Simulation summary

[PBEsol] OH-terminated α-cristobalite SiO2(101) with 4.9 single Si-OH groups per nm², band of the N-C stretch of CH3 bonded to N (one mode per cell) at the reacting site after the step O-HfCl3* + MeNH2 → O-HfCl2(NHMe)* + HCl (earlier: HfCl4 binds at O-H and loses Cl as HCl), cell area 1.6 nm² (remark: not checked against measurements; another conformer than in r2SCAN+rVV10; the product may have lower forms): surface-normal component of the infrared intensity per cell = 10 km/mol
[rev-vdW-DF2] clean (2 × 1) Si(001) surface, band of the Si-H stretch of SiH bonded to three Si (one mode per cell) at the reacting site after the step Ge2H6(g) → Ge2H5* + H* (at neighbouring atoms of two dimers in one row (bare Si and bare Ge)), cell area 2.4 nm² (remark: not checked against measurements; the product may have lower forms): surface-normal component of the infrared intensity per cell = 11 km/mol